Simulation summary

Task: estimate the r²SCAN+rVV10 result for radium sulfide (Fm-3m).
Answer: average Bader volume of Ra 32.5 Å3 and average Bader volume of S 38.9 Å3